Simulation summary

The (10-10) surface of La2Cu3Ga6 in P-62m (6.6 Å film) was studied in hybrid DFT (HSE06), where its electronic DOS in a window of about ±0.2 eV centered on the Fermi energy equals 0.610 states/eV per atom. Within hybrid DFT (HSE06), S substituting for O (6-fold site) in hexagonal La2O3 in P-3m1 (1 in 18) (remark: doubtful) is found to have a ΔE$_{sub}$ of 1.74 eV.